We ran DD-PBE0 on HSE06 geometries on a F(O)-V(O) pair in quartz (silicon(IV) oxide) (space group P3221, trigonal) (charge 0, spin 1/2, about C1 symmetry, nucleus: Si with 3 O at 1.62 to 1.63 Å and 1 Si at 2.40 Å, 2.4 Å from the atom with the most spin) (remark: the isotropic part lacks core polarization) and found that its isotropic ²⁹Si hyperfine coupling a is -244 MHz and its axial ²⁹Si hyperfine coupling b (A∥ = a + 2b) is -12.2 MHz. We ran r2SCAN on HSE06 geometries on interstitial Ti in 4H-SiC (space group P63mc) (4H polytype, charge +3, spin 1/2, about Cs symmetry, nucleus: Si with 4 C at 1.84 to 1.97 Å and 1 Ti at 2.54 Å, 2.54 Å from the atom with the most spin) (remark: a mean over unlike nuclei or directions; the isotropic part lacks core polarization) and found that its isotropic ²⁹Si hyperfine coupling a is 8.41 MHz and its axial ²⁹Si hyperfine coupling b (A∥ = a + 2b) is 0.78 MHz. We ran PBEsol on HSE06 geometries on Cd on Si's site in diamond cubic Si (space group Fd-3m) (charge 0, spin 1, about C3v symmetry, nucleus: Si with 4 Si at 2.33 to 2.36 Å, 4.71 Å from the atom with the most spin, mean of 3 alike) (remark: the ground state is unsure; the isotropic part lacks core polarization) and found that its isotropic ²⁹Si hyperfine coupling a is -1.81 MHz and its axial ²⁹Si hyperfine coupling b (A∥ = a + 2b) is -1.07 MHz. We ran r2SCAN on HSE06 geometries on the C(i) defect in β-trisilicon tetranitride (space group P63/m, hexagonal) (charge 0, spin 1, about Cs symmetry, nucleus: Si with 3 N at 1.72 to 1.73 Å and 1 C at 1.86 Å, 2.55 Å from the atom with the most spin, mean of 2 alike) (remark: the isotropic part lacks core polarization) and found that its isotropic ²⁹Si hyperfine coupling a is -83.3 MHz and its axial ²⁹Si hyperfine coupling b (A∥ = a + 2b) is -4.94 MHz.